DFT results

compound	case	functional	remark	result
S substituting for Co at the coincidence interface of Si-terminated CoSi2(111) with Ta-terminated WC-type TaN(0001)	substituting for Co 1.8 Å from the interface plane, one solute atom per 0.86 nm², matched at 7:12 surface cells, rotated by 10.9°, TaN strained by -2.2% and -2.2%	r2SCAN meta-GGA	not checked against measurements; an idealized interface, with no sites tried inside the TaN	segregation energy from substitutional solution in the CoSi2 bulk (negative when the solute is bound) 0.52 eV
H2O2 on the 2×1 reconstructed Si(100) surface terminated by one F per dimer atom	coverage 0.85 per nm², intact	r2SCAN+rVV10	at best metastable, as a reacted form is lower in r2SCAN+rVV10	deformation energy of the substrate 0.12 eV; adsorbate deformation energy 0.01 eV; interaction energy between the distorted adsorbate and distorted surface -0.64 eV; non-local van der Waals contribution to the adsorption energy -0.19 eV; zero-point energy change upon adsorption (ΔZPE) 0.05 eV; highest harmonic ν̃ of the adsorbate 3720 cm-1
Lu-substituted wurtzite AlN (25% cation-site substitution)	stress-free, one quasi-random Al36Lu12N48 cell	HSE06 hybrid DFT	the same calculation in r2SCAN+rVV10 missed its lab check	high-frequency dielectric constant perpendicular to the c axis 4.64; ε_zz^∞ (z ∥ c) 4.81
vacant O site near the interface of (001)-oriented monoclinic HfO2 on amorphous SiO2	1.7 Å into the monoclinic HfO2 from interface 2, at a site bonded to 3 Hf, Fermi level at the VBM of monoclinic HfO2, against O2 molecules	r2SCAN meta-GGA	one site in one model; not checked against measurements	formation energy of the +1 charge state 3.54 eV; formation energy of the 0 charge state 6.96 eV; formation energy of the -1 charge state 11.67 eV; formation energy of the -2 charge state 16.46 eV
the gas-phase reaction [Sr(NMe2)2]2 → 2 Sr(NMe2)2	-	r2SCAN-D4//PBE0-D3(BJ)	not checked against measurements	heat of dissociation at 298 K 248.9 kJ mol⁻¹
amorphous indium gallium zinc oxide with In:Ga:Zn = 1:1:4	-	r2SCAN meta-GGA	a learned potential made the glass; not checked against measurements	electron effective mass (mean) 0.222 m0
two-atom system of uncharged Nb and Rh in free space	lowest electronic state found, spin-unrestricted	scalar-relativistic r2SCAN	-	number of unpaired electrons (n_α − n_β) at r = 1.5 Å 2
bilayer of α-In2Se3-type In2S3 (fourfold side down) midway between AbBcA BaAcB and AbBcA CbBaC stacking	sites lettered from the bottom, anions in capitals	r2SCAN+rVV10	not checked against measurements; rough, as the gap is nearly or fully closed; a layer's own planes slip at some shifts, so it may keep its form only by symmetry	energy relative to AbBcA BaAcB stacking 21.07 meV per unit cell; vertical distance between the nearest atomic planes of adjacent layers 3.151 Å; electrostatic potential difference (vacuum above minus vacuum below) -3169.7 mV
Ti at the Σ9 (114)[1-10] symmetric tilt grain boundary in bcc Mo	substituting on the most open Mo site, one solute atom per 0.84 nm²	r2SCAN meta-GGA	this method missed its lab check	segregation energy relative to a substitutional site in bulk Mo (negative = favorable segregation) -0.26 eV
supported Mo_3 cluster on a single layer of MoSe2	lowest form found, unreacted with the surface	rev-vdW-DF2	the same calculation in r2SCAN+rVV10 missed its lab check; rests on an intact structure that is metastable against reacting with the surface; the flat form isn't level	energy per atom to break the cluster up completely into isolated adatoms on the surface 2.12 eV; E_(N−1) + E_1 − E_N (adsorbed clusters and isolated adatom) 2.87 eV; E/atom above the bulk metal 3.51 eV; cohesive energy per atom of the adsorbed cluster, including its bonding to the surface, vs. free atoms (positive = bound) 3.25 eV
single Ga adatom on a free-standing pristine 1H-NbS2 monolayer	-	RPBE on rev-vdW-DF2 geometries	not checked against measurements	trans-sheet penetration energy barrier measured from the as-landed position 4.16 eV
polar o-ZrO2 with 6.25% of the cations replaced by Ga and 1.56% of the O sites left vacant as compensation	(001) film at -1% biaxial strain, one quasi-random Zr30Ga2O63 cell	r2SCAN+rVV10	not checked against measurements	a 5.208 Å; unit-cell parameter b 5.000 Å; cell parameter c 5.109 Å